Task: estimate the DFT-r2SCAN result for CoNi in C2/m.
Answer: real part of the relative permittivity at 633 nm -14 and imaginary permittivity ε″ at 633 nm 31

Q: What does DFT-r2SCAN give for orthorhombic CuCo2La2 in Immm?
A: The 44 component of the elastic stiffness tensor in Voigt notation is 13.9 GPa, the 55 component of the elastic stiffness tensor in Voigt notation is 9.2 GPa and the 66 component of the elastic stiffness tensor in Voigt notation is 26.0 GPa.